HSE06 on r2SCAN geometries run on amorphous ternary oxide containing gallium and zinc in a mole ratio of 1 to 5, O atom (bonded to 2 Ga and 2 Zn; 2.91 Å from the defect) at an O vacancy holding one H (charge +1; as H on metal; the missing O was bonded to 1 Ga and 2 Zn; nearest metals Ga at 1.8 Å, Zn at 1.9 Å, Zn at 2.4 Å, Zn at 3.3 Å and Zn at 3.6 Å) (remark: such values missed their lab check; a learned potential made the glass) finished: quadrupole coupling C_Q of ¹⁷O = -2.51 MHz
optB88-vdW//rev-vdW-DF2 run on SiH2I2 adsorbed on the Si-terminated (011) surface of MnP-type RhSi (axes b < a < c) with 8.8 Cl per nm² adsorbed beforehand, simulation cell of 1.58 nm² in the surface plane (remark: the same calculation in rev-vdW-DF2 missed its lab check on clean surfaces) finished: adsorption energy (negative if bound) = -0.53 eV
transition-state theory with Eckart tunneling on r2SCAN-D4//ωB97X-D3(BJ) run on gas-phase conversion of SiH2Cl2 to SiH2ClOCH2CH3 via protonolysis by CH3CH2OH with release of HCl (remark: the same calculation in ωB97M-V missed its lab check on rates; part of the path wasn't followed, so the barrier may be higher) finished: log10 of the rate constant in cm³ molecule⁻¹ s⁻¹ (100 °C, high-pressure limit) = -18.5, log10 of the rate constant in cm³ molecule⁻¹ s⁻¹ (200 °C, high-pressure limit) = -17.7, log10 of the rate constant in cm³ molecule⁻¹ s⁻¹ (300 °C, high-pressure limit) = -17.2, log10 of the rate constant in cm³ molecule⁻¹ s⁻¹ (400 °C, high-pressure limit) = -16.8
PBEsol run on Ruddlesden-Popper Sr4Ti3O10 with 2 Sn for Ti in 2 formula units, lowest arrangement found, stress-free, space group P21/c, the ideal Ruddlesden-Popper cell's axes a ≤ b (remark: not checked against measurements; the Ruddlesden-Popper cell can't hold tilts that may lower it; functionals give different space groups) finished: lattice constant a = 3.925 Å, lattice constant b = 3.925 Å, lattice constant c = 28.424 Å, volume per formula unit = 218.91 Å³, mean bond angle at the anions that join octahedra = 169.3 degrees, largest deviation of a cell angle from 90° = 0.1 degrees
r2SCAN+rVV10 on rev-vdW-DF2 geometries run on clean (110) facet of RuAl, ordered monolayer of the alkyne C14H26 (R-C≡CH → RCC* + ½ H2, R = dodecyl), molecular coverage 5.32 nm⁻², 2 per periodic cell (remark: this kind of calculation missed its lab check; r2SCAN+rVV10's magnetism here may be an artefact; such changes were mostly too negative) finished: change in work function on coating = -1.30 eV
r²SCAN run on wurtzite AlN (space group No. 186), (C_{N}–Si_{Al}) defect complex, charge 0, Cs symmetry, atom: the defect's Si, with 1 C and 3 N as neighbours finished: on-site force constant (stiffest axis, with all other atoms held) = 35.5 eV/Å², on-site force constant (middle axis, with all other atoms held) = 27.0 eV/Å², on-site force constant (softest axis, with all other atoms held) = 26.3 eV/Å²
HISS + one-dimensional multiphonon theory with HSE06 coupling run on alpha-Al2O3 (space group R-3c), C on O's site, net spin 1 μB at charge +1 and 2 μB at charge 0 (remark: one charge is never the lowest (negative U); a lower electronic state was found; the carrier changes its orbital on the way; one vibration describes it poorly; from an extrapolated curve; such values missed their lab check badly, and real capture can be far faster) finished: direct multiphonon capture cross-section at 300 K (electron capture at charge +1) = 2.4e-14 cm²
HSE06 run on bixbyite In2O3 (space group No. 206), (Ga_{In}–Ga_{In}) defect complex, most stable configuration of each charge state (remark: the supercell may bias an open shell's anisotropy; not checked against measurements) finished: change in formation energy at a hydrostatic volume change of -1.5% (charge +1, Fermi level at the valence band top) = -224 meV, change in formation energy at a hydrostatic volume change of +1.5% (charge +1, Fermi level at the valence band top) = 210 meV, change in formation energy at -2% biaxial strain in the (001) plane in the most favourable orientation (charge +1, Fermi level at the valence band top) = -366 meV, change in formation energy at +2% biaxial strain in the (001) plane in the most favourable orientation (charge +1, Fermi level at the valence band top) = 268 meV, change in formation energy at -1% strain under uniaxial stress along [110] in the most favourable orientation (charge +1, Fermi level at the valence band top) = -72 meV, change in formation energy at +1% strain under uniaxial stress along [110] in the most favourable orientation (charge +1, Fermi level at the valence band top) = 38 meV
r2SCAN on r2SCAN+rVV10 geometries run on amorphous HfO2 with 6.7 F atoms/nm², surface Hf atom (bonded to 3 O and 3 F, and to O of the adsorbate; 2.7 Å below the adsorbate-free surface's top heavy atom) beside intact adsorbed MoO2Cl2, 0.84 nm⁻² coverage (remark: one small patch, and a learned potential made the glass; the surface is metastable, as it has a lower form; at best metastable, as a reacted form is lower) finished: Bader charge of Hf (ground state) = 2.70 e, Bader charge of Hf (with the core hole, counting its charge) = 2.88 e
r²SCAN run on trigonal Ta2N (space group No. 164), unsupported nanowire of diameter 0.81 nm with its axis along [2-1-10], made, 12-atom Ta8N4 repeat unit finished: share of the bulk's bonds lost in the ideal cut (bonds of up to 2.61 Å) = 21 %, share of undercoordinated atoms in the ideal cut = 58 %
r2SCAN+rVV10 run on polar orthorhombic (Pca21) Hf0.5Zr0.5O2 with Y on 12.5% of the cation sites and W on 6.25% of the cation sites, stress-free, one quasi-random Hf13Zr13Y4W2O64 cell, uniform polarization reversal with the polar and spacer layers swapping roles (remark: this method missed its lab check; real films switch at far lower fields) finished: intrinsic coercive field from the path's steepest slope (forward) = 11.7 MV/cm, intrinsic coercive field from the path's steepest slope (backward) = 6.7 MV/cm
HSE06 ΔSCF on r2SCAN+rVV10 geometries run on hydroxylated (001) face of anatase-phase TiO2 bearing 4.7 terminal OH groups per square nanometer, surface Ti atom (bonded to 5 O, and to N of the adsorbate; 1.6 Å below the adsorbate-free surface's top heavy atom) beside intact adsorbed NH3, 0.78 nm⁻² coverage (remark: the real surface's full reconstruction is left out; its calibration, in a metal, may not carry over; at best metastable, as a reacted form is lower; less sure for a transition metal in a compound) finished: core-level Ti 2p3/2 binding energy (from the vacuum level of the adsorbate-free surface, calibrated to one measured line) = 463.71 eV